hybrid DFT (HSE06) gives cubic perovskite KMgF3 a total magnetic moment per atom of 0.00 μ_B/atom.
DFT (r2SCAN) predicts that PrNiTeO6 (space group P-31c) (remark: 4f moments left out; the magnetic order is undecided) has a total magnetic moment per atom of 0.00 μ_B/atom.